DFT results

compound & symmetry & system & functional & remark & result \\
\hline
Sr3Pd & Cmcm & - & r²SCAN & - & cell parameter a 4.287 Å; cell length b 14.13 Å; unit cell dimension c 10.46 Å \\
Hf5Ge3 & P63/mcm & Pb substituting for Hf (8-fold site), 1 in 20 & r²SCAN & - & cell parameter a 7.983 Å; unit cell dimension c 5.550 Å; avg. dopant–NN distance (8 neighbors) 2.900 Å; ΔV/V (per-atom volumes) 1.488 % \\
PdTa2S6 & #12 & Ta-site W, substitution level 1/6 & r2SCAN+D3(BJ) & - & cell parameter a 11.87 Å; cell length b 3.255 Å; unit cell dimension c 9.918 Å; avg. dopant–NN distance (7 neighbors) 2.455 Å; ΔV/V (per-atom volumes) -0.915 % \\
ScY3O6 & #148 & O-site P (site 2 of 2), substitution level 1/24 & HSE & - & cell parameter a 9.427 Å; unit cell dimension c 11.17 Å; avg. dopant–NN distance (4 neighbors) 2.740 Å; ΔV/V (per-atom volumes) 1.748 % \\
Sc7In & Fm-3m & - & r²SCAN & - & cell parameter a 9.185 Å \\
Ga16As11SeSb4 & #1 & - & r²SCAN & - & cell parameter a 10.06 Å; cell length b 10.06 Å; unit cell dimension c 10.07 Å \\
Cr3InMg2S8 & #166 & Mg-site Fe, substitution level 1/4 & r²SCAN & not the ground state & cell parameter a 7.241 Å; unit cell dimension c 18.04 Å; avg. dopant–NN distance (4 neighbors) 2.354 Å; ΔV/V (per-atom volumes) -1.209 % \\
PtSi3As2 & #1 & - & r²SCAN & - & cell parameter a 4.979 Å; cell length b 5.673 Å; unit cell dimension c 8.337 Å \\